| Formula | Symmetry | Theory | Result |
|---|---|---|---|
| rhombohedral AlPO3 | R3 | r2SCAN | ΔH_f -2.5 eV atom⁻¹ |
| orthorhombic Mg2Ge2O4(O2) | Pmma | r2SCAN | magnetic moment per atom 0.0 μB per atom |
| monoclinic SrGa2GeSiO8 | C2/c | r2SCAN | calculated minimum direct band gap 4.11 eV |
| monoclinic PdGa2O3 | Pm | r2SCAN | ΔH_f -1.7 eV atom⁻¹ |
| rhombohedral Ge2SiS6 | R-3m | r2SCAN+rVV10 | ΔH_f -0.4 eV atom⁻¹ |
| tetragonal Cr2Nb5O4 | I4/mmm | r2SCAN | bulk modulus K 239 GPa |
| orthorhombic TcMn4OsZn2C | Pmmm | r2SCAN with spin-orbit coupling, self-consistent | MCA constant K from self-consistent r2SCAN calculations 5.48 MJ/m³; MCA energy per magnetic atom calculated self-consistently with r²SCAN 0.994 meV |
| FeCoGe2 | P21 | r2SCAN | maximum atomic magnetic moment μ_max 1.95 μB; μ_0M_s 0.00 T; absolute value of the spin polarization at E_F 0.00 %; ferromagnetic stabilization energy relative to the lowest competing magnetic order -27 meV per magnetic atom |